DFT results

## IrCo10Ni3 [P3m1]
SevenNet-0 (machine-learned potential) results
bulk modulus: 166 GPa

## In6Ag3Sr2 [P-62m], (10-10) slab, 21.9 Å thick film
AM05 results
remark: doubtful: it includes the strain energy of another functional's geometry
surface energy γ: 0.73 J/m²